DFT results

GGA-PBEsol gives YRu2AsP [I4mm] a bulk modulus of 165 GPa. MACE-MPA-0 (machine-learned potential) gives Al1 Co3 Ti2 [P4/mmm] a bulk modulus of 169 GPa. GGA-PBEsol predicts that NbCoNiCu [Pmmm] has a bulk modulus of 219 GPa. r2SCAN+D3(BJ) predicts that Br [Cmce] has a bulk modulus of 13 GPa. When it is measured, the bulk modulus is 13.3 GPa (solid, pressure derivative assumed 5.2, diamond-anvil XRD). MACE-MPA-0 (machine-learned potential) gives Cr3Si [Fm-3m] a bulk modulus of 211 GPa. HSE06 hybrid DFT gives Al3 Co1 Nb2 [R-3m] a bulk modulus of 176 GPa. GGA-PBEsol gives Cu4 W1 [I4/m] a bulk modulus of 201 GPa. r2SCAN meta-GGA gives manganese telluride [I4/m] (remark: doubtful: the cell is unstable against strain in DFT) a bulk modulus of 38 GPa. Experimentally, MnTe (P63/mmc) has a bulk modulus of 54 GPa. PET-MAD-S 1.6 (machine-learned potential) predicts that Al7 As3 Sb4 [R3] has a bulk modulus of 57 GPa. rev-vdW-DF2 gives Br2 Ga1 I1 [C2/m] a bulk modulus of 18 GPa. PET-OMAD-S (machine-learned potential) predicts that N5 Sc4 Zr1 [I4/m] has a bulk modulus of 202 GPa. PET-OMat-S (machine-learned potential) predicts that Au1 Hf5 Pt4 [P4/mmm] (on the lattice of Ti5Pt4Au) has a bulk modulus of 305 GPa. PET-OMat-S (machine-learned potential) predicts that PtZn3 [I4/mmm] has a bulk modulus of 127 GPa. PET-OMAD-S (machine-learned potential) predicts that K1 Na1 Rb4 Sb2 [P-6m2] has a bulk modulus of 12 GPa. PET-OMat-S (machine-learned potential) predicts that C8 Co1 Eu6 Fe1 [P-1] has a bulk modulus of 74 GPa. PET-MAD-S 1.6 (machine-learned potential) predicts that Al2 Au1 La1 Pt1 [P4/nmm] has a bulk modulus of 98 GPa. MACE-MPA-0 (machine-learned potential) gives BaRhPO6 [P-31c] a bulk modulus of 109 GPa. r2SCAN meta-GGA predicts that Ge1 Nb1 [Immm] has a bulk modulus of 156 GPa. GGA-PBEsol gives Pt1 V8 [I4/mmm] a bulk modulus of 216 GPa. MACE-MPA-0 (machine-learned potential) gives Hf2IrGe2 [P4/mbm] a bulk modulus of 168 GPa. MACE-MPA-0 (machine-learned potential) predicts that Ge1 In6 Sr2 [P-3m1] has a bulk modulus of 34 GPa. r2SCAN meta-GGA predicts that Fe1 Si3 Zr2 [P63/mmc] has a bulk modulus of 176 GPa. MACE-MPA-0 (machine-learned potential) gives Co3 Cu2 Pt2 [C2/m] a bulk modulus of 180 GPa. PET-MAD-S 1.6 (machine-learned potential) predicts that Se2 Sn2 Ti1 Zr1 [P4mm] has a bulk modulus of 99 GPa.